Crystal  Case  Theory  Remark  Segregation energy from its most stable form, off the lattice sites beside an empty Co site, in bulk CoSi2 (negative if bound) [eV]
Mg replacing Co at the coincident-site interface formed by Si-terminated CoSi2(111) and N-terminated WC-type TaN(0001)  solute at the most open of the Co sites, 0.86 nm² of interface per solute, matching 7:12 surface unit cells, rotated 10.9°, TaN at -2.2% and -2.2% strain  r²SCAN  not checked against measurements; an idealized interface, with no sites tried inside the TaN; may depend strongly on the coverage; a lower structure may exist; the clean interface may be only metastable; the solute relaxes over 1 Å off that site  -3.16